First-principles data

When R-phase bismuth ferrite is calculated with r²SCAN+U, the shear modulus is 45 GPa and the modulus of elasticity is 118 GPa.